Compound; Symmetry; System; Functional; Remark; Result; expt.
ZnRhF₆; P-3, no. 147; -; GGA-PBEsol; -; total magnetic moment per atom 0.12 μB per atom; -
Ru₈Ga; I4/mmm, no. 139; -; GGA-PBEsol; -; "density of electronic states g(E) within roughly 0.2 eV on either side of the Fermi level 0.807 states/eV per atom; G_H 158.6 GPa; Young's modulus E in the Hill approximation 403.8 GPa; C11 494.2 GPa; C12 193.6 GPa; C13 202.3 GPa"; -
PbCrF₆; I4/m, no. 87; -; r²SCAN; doubtful; max. atomic spin moment m_s 1.728 μB; -
Sc3TaSn2; P-3m1; -; revTPSS; doubtful: it includes the strain energy of another functional's geometry; ΔH_f -0.48 eV atom⁻¹; -
Fe4PtNi; P6/mmm; +2% biaxial strain in the (0001) plane, other dimensions held; DFT-LDA; -; "density of electronic states g(E) within roughly 0.2 eV on either side of the Fermi level 1.368 states/eV per atom; spin polarisation in the vicinity of the Fermi level 26.03 %; max. atomic spin moment m_s 1.998 μB"; -
Ti₈CuPdZn₂; I4/mmm, no. 139; -; r²SCAN; -; "mass density 5.968 g cm⁻³; average nearest-neighbor distance 2.741 Å; a 4.205 Å; c lattice constant 21.52 Å; average Cu-site bond length (12 nearest neighbors) 2.815 Å"; -
Ti₄AlSnC₂; P-6m2, no. 187; on the lattice of Ti4AlGeC2; r²SCAN; -; density of electronic states g(E) within roughly 0.2 eV on either side of the Fermi level 0.317 states/eV per atom; -
Pb₃YTe₄; Cmmm, no. 65; -; PET-OMAD-S (machine-learned potential); doubtful: it relaxed to a cell whose proportions differ from the given one's by over 8%; "G_H 14.71 GPa; Young's modulus E in the Hill approximation 39.20 GPa; VRH Poisson's ratio 0.333; isotropic aggregate V_P 2.746 km s⁻¹; transverse wave speed c_T in a polycrystalline solid 1.374 km s⁻¹; Debye temperature (elastic) 143.8 K"; -
CoAg₃Al₃; R3m, no. 160; -; v2-sregTM; -; "density of electronic states g(E) within roughly 0.2 eV on either side of the Fermi level 0.344 states/eV per atom; max. atomic spin moment m_s 1.550 μB"; -
KAg₃CdC₆N₆; P312, no. 149; +1% biaxial strain in the (0001) plane; GGA-PBEsol; -; "direction-averaged hole mass m_h (harmonic mean) 0.846 m_e; strain energy per atom -0.002 meV atom⁻¹; mean biaxial stress (tension positive) 0.109 GPa"; -
Cs₂MoOCl₅; I4mm, no. 107; -; GGA-PBEsol; -; ΔH_f -1.68 eV atom⁻¹; -
YHfGe; P4/nmm, no. 129; on the lattice of YTiGe; MACE-MPA-0 (machine-learned potential); -; "C44 48.13 GPa; VRH Poisson's ratio 0.304; isotropic aggregate V_P 4.656 km s⁻¹; transverse wave speed c_T in a polycrystalline solid 2.470 km s⁻¹; Debye temperature (elastic) 298.3 K"; -
rocksaline MgWN₂; -; -; PET-OMat-S (machine-learned potential); -; "G_H 192.1 GPa; Young's modulus E in the Hill approximation 461.8 GPa; C11 592.5 GPa; C12 178.1 GPa; C13 77.90 GPa; C33 497.5 GPa"; -
ScAgZnAl; F-43m, no. 216; -; mBEEF; -; atomic volume 17.0 Å3/atom; -
MnFe₂Pd₂Ni₇; Pmm2, no. 25; -; MACE-MPA-0 (machine-learned potential); -; atomic volume 12.1 Å3/atom; -
C8H6Se2; P21/c; on the lattice of C8H6S2; optB88-vdW; -; direction-averaged hole mass m_h (harmonic mean) 3.184 m_e; -
ScAgO2; P3m1; -; MS-PBEl; -; atomic volume 13.6 Å3/atom; -
Ag₈Sn; I4/mmm, no. 139; -; PET-OMat-S (machine-learned potential); -; "C44 31.26 GPa; VRH Poisson's ratio 0.394; isotropic aggregate V_P 3.310 km s⁻¹; transverse wave speed c_T in a polycrystalline solid 1.387 km s⁻¹; Debye temperature (elastic) 176.6 K"; -
TaRuCu₄; F-43m, no. 216; -; SevenNet-0 (machine-learned potential); -; lowest zone-centre optic mode frequency (negative when imaginary) 63.89 cm^-1; -
Hf₃InP; Cmcm, no. 63; +2.4% uniaxial strain along [010]; GGA-PBEsol; -; calculated electronic band gap 0.00 eV; -
tungsten disilicide; Pnma, no. 62; -; r²SCAN; -; "a 6.069 Å; unit-cell edge length b 3.341 Å; c lattice constant 8.356 Å; mass density 9.411 g cm⁻³; average nearest-neighbor distance 2.495 Å; minimum first-shell distance around Si 2.408 Å"; WSi2 (I4/mmm): density = 9.8 g/cm³
Co₂Cu₃Pt₃; Pm, no. 6; on the lattice of Co2Cu3Ni3; GGA-PBEsol; -; "average nearest-neighbor distance 2.391 Å; average Pt-site bond length (12 nearest neighbors) 2.496 Å"; -
GaTaO4; C2/m; -; SCAN; doubtful: it includes the strain energy of another functional's geometry; ΔH_f -2.69 eV atom⁻¹; -
Sr₄Mg₅La; P4/mmm, no. 123; -; SOGGA; -; density of electronic states g(E) within roughly 0.2 eV on either side of the Fermi level 0.888 states/eV per atom; -